formula	symmetry	case	functional	result
Hf4NbN4	I4/m	neutral Nb vacancy, 36-atom cell, from the pure elements	r²SCAN	defect formation enthalpy ΔH_f 1.80 eV
Zn2HgMgSe3S	#8	-	OFR2	E_form -0.77 eV/atom
PtFe8	#139	-	optPBE-vdW	density of states N(E) averaged over approximately E_F ± 0.4 eV 0.874 states/eV per atom; spin polarization near E_F -8.50 %; largest local magnetic moment (spin contribution) 2.568 Bohr magnetons
lizardite-1T (Mg3H4Si2O9)	-	two-dimensional crystal, number of layers: 2	rVV10	cleavage energy E_cl 0.99 J m-2